1. SnGe8 (P-3): r²SCAN+rVV10 magnetic moment 0.00 μB per atom
2. Ba6Al2O9 (I4/m): HSE calculated least direct gap 4.09 eV
3. SrLa3Al4O12 (P4/mmm), point defect Va_O (q = 0), μ_O at the O-rich limit: r²SCANh formation energy -0.50 eV
4. Li4NiSn4O12 (I2_12_12_1): r²SCAN calculated band gap 1.50 eV
5. lanthanum tungsten nitride (LaWN3) (C2/c): LDA volume 15.8 Å³ per atom
6. Ga3CrO6 (P21/m): r²SCAN+U largest atomic moment 2.43 μB, magnetisation 0.00 T, lead of parallel spins over the best other order -1 meV per magnetic atom
7. Hf3CO (R3m): r²SCAN formation energy -1.55 eV per atom
8. germanium disulphide (GeS2) (I2_12_12_1): r²SCAN+rVV10 calculated band gap 1.62 eV; vs experimental value: GeS2 (amorphous): optical gap = 3.2 eV (298 K, approximate)
9. Hf3Sn7O20 (Cmmm): r²SCAN formation energy -2.42 eV per atom
10. Sc3Zr6Ga2Ge6Te (Pnma): r²SCAN+rVV10 volume 19.4 Å³ per atom
11. Sb7P (R3m), (10-14) surface: r²SCAN+D4 surface energy 0.32 J/m²
12. InAl4Sb4As (R3m): r²SCAN+rVV10 bulk modulus 58 GPa
13. Ge7SbO15F (P1): HSE volume 17.3 Å³ per atom
14. La4YON4 (C2/m): r²SCAN+rVV10 magnetic moment 0.00 μB per atom
15. NbRuSi2 (Pbam): r²SCAN bulk modulus 222 GPa
16. Pd5ZnAl5 (P3m1): r²SCAN formation energy -0.78 eV per atom
17. BiZn6Al6Ir5O24 (P-3m1): the study of doping limits (r²SCAN, against HSE06's band edges) p-type doping limit above the valence-band top -1.38 eV, n-type doping limit below the conduction-band bottom 4.22 eV
18. Sb5Se5S2 (C2/m): r²SCAN+rVV10 magnetic moment 0.00 μB per atom
19. ReSb5O12(SO4)4 (P-1): r²SCAN volume 12.5 Å³ per atom
20. In2SiO5 (P-1): r²SCAN+rVV10 shear modulus 67 GPa, Young's modulus 172 GPa
21. Zn11SnTe8Se4 (P1): HSE calculated band gap 1.46 eV
22. Hf2GaSb3 (P-4m2): r²SCAN density 9.91 g/cm³, energy above competing phases -18 meV/atom, cohesive energy 4.38 eV/atom, states at Fermi level 0.34 per eV per atom
23. Ti2ZnSb3 (Fmm2): r²SCAN density 6.94 g/cm³, energy above competing phases 225 meV/atom, cohesive energy 3.27 eV/atom, states at Fermi level 0.82 per eV per atom
24. spinel ZnCo2S4: HSE calculated least direct gap 2.49 eV
25. Li3GdNb20O32 (P1): r²SCAN calculated band gap 0.00 eV
26. Cs2GeSe3 (C2/m): r²SCAN+rVV10 density 4.31 g/cm³, energy above competing phases -33 meV/atom, cohesive energy 3.36 eV/atom; vs experimental value: Cs2GeSe3 (monoclinic): density = 4.232 g/cm³ (single crystal, calculated from X-ray cell)
27. ordered NiGa0.25Al0.75 (P4/mmm): r²SCAN density 6.81 g/cm³, energy above competing phases 12 meV/atom, cohesive energy 4.62 eV/atom, states at Fermi level 0.40 per eV per atom
28. Mg3Zn12GeSe16 (I-43m): r²SCANh magnetic moment 0.00 μB per atom
29. NiGa32As32 (R3m): r²SCAN volume 22.5 Å³ per atom
30. CaLaAlHfO6 (Pc): r²SCAN bulk modulus 187 GPa
31. α-PbO2-type germanium(IV) oxide: r²SCAN calculated band gap 2.71 eV; vs experimental value: GeO2 (rutile, P42/mnm): band gap = 4.68 eV
32. LiSrAs (P-6m2): r²SCAN calculated band gap 1.02 eV